formula	space group	method	remark	result
Ni2CuAl	P4/mmm	DFT (r2SCAN)	without LO-TO splitting	highest zone-center phonon 332 cm⁻¹
HfPt2Ag	I4/mmm	PET-OMat-S (machine-learned potential)	-	formation energy -0.79 eV per atom